cubic CuLiSe [F-43m] / PET-OMat-S (machine-learned potential) / cell volume per atom 16.5 Å3/atom
cubic AuCuY2 [Fm-3m] / PBEsol+U / cell volume per atom 21.3 Å3/atom